Computed values

Compound & Symmetry & System & Method & Remark & Result \\
\hline
thermal atomic layer deposition of Mo5Si3 from MoF5 followed by Si3H8 on the Si-terminated Mo5Si3(110) surface & - & doses: 10 Pa for 2 s then 100 Pa for 10 s, with 5 s purges & a mean-field microkinetic model on r2SCAN+rVV10//rev-vdW-DF2 (worse than guessing on published processes) & this model missed its lab check; growth from the precursor alone may be false; some by-products' volatility is assumed; saturation is unsure, as dense layers rebuild the surface; no growth of Mo5Si3; that may be false, as this functional puts deposition too far uphill & net Mo growth per cycle at 100 °C 0.00 atoms/nm²; net Si growth per cycle at 100 °C 0.00 atoms/nm² \\
IrO2 & P42/mnm & dissolved Pd, rich limits set by the pure elements or spontaneous vacancies, ignoring other compounds & r²SCAN & not checked against measurements & activation energy for interstitial diffusion at equilibrium under Ir-rich conditions, referenced to the most stable site 3.95 eV; activation energy for interstitial diffusion at equilibrium under O-rich conditions, referenced to the most stable site 6.81 eV \\
CuBe(211) slab & Pm-3m & Be atom 0.80 Å beneath the outermost atom of a relaxed 1×1 slab, Cu–Be-terminated on both sides, thickness 16.4 Å, interlayer spacing 1.09 Å at the cleavage plane & r²SCAN & - & z − z_bulk (z along the outward surface normal) 0.13 Å; lateral displacement relative to the bulk-terminated position 0.10 Å; partial charge from Bader analysis 1.38 e; minimum Be-Cu distance 2.258 Å \\
hydroxylated monoclinic HfO2(-111) slab carrying 2.3 bridging and 2.3 terminal OH groups per square nanometer & - & band of the O-H stretch of hydrogen-bonded OH bonded to two Hf (the 2nd highest in wavenumber of 3 such; one mode per cell) at the reacting site after the step O-H* + TiCl4 → O-TiCl3* + HCl, computational cell 1.3 nm² in area & rev-vdW-DF2 & such values missed their lab check in r2SCAN+rVV10; the product may have lower forms & harmonic wavenumber 3062 cm-1 \\
an O vacancy with added H and F near the interface of amorphous HfO2 on amorphous InGaZnO4 & - & 0.0 Å into the amorphous HfO2 from interface 1 & r²SCAN & one site in one model; one charge is only metastable; the same calculation in HSE06 missed its lab check & +2/0 trap level above the valence band edge of amorphous InGaZnO4 3.15 eV \\
oxygen vacancy in amorphous indium–gallium–zinc oxide (In:Ga:Zn atomic ratio 3:1:1) & - & sample #7, 168 atoms & HISS + transition-state theory with r2SCAN prefactors & a learned potential made the glass; not checked against measurements; corrected for the glass's own relaxation & activation energy Ea for diffusion of the defect with charge +2 between 100 and 400 °C 1.34 eV; log10 of the frequency factor D0 for diffusion in cm²/s, charge +2, 100–400 °C -0.2 \\
16-formula-unit rock-salt MgO supercell with 1 Al_Mg and 1 Li_Mg & - & lowest-energy configuration found, zero stress, space group I4/mmm, pseudocubic axes with a ≤ b ≤ c & PBEsol on r2SCAN+rVV10 geometries & not checked against measurements & ⟨Z*aa⟩ of Al 2.89 e; avg. Al Born effective charge (BEC, bb component) 2.89 e; site-averaged BEC of Al along c 2.74 e; ⟨Z*aa⟩ of O -1.96 e; avg. O Born effective charge (BEC, bb component) -1.96 e; site-averaged BEC of O along c -1.96 e \\
zinc-blende Si0.5Ge0.5 & - & P-vacancy pair (PSi–VSi), ordered compound, not a random alloy, M_tot(q = -1) = 2 μB, M_tot(q = -2) = 1 μB & HSE06 & the same atoms are lower as another defect; the spin is unsure & trap level Et − Ev (-2/-1) 0.82 eV; trap depth Ec − Et (-2/-1) 0.27 eV \\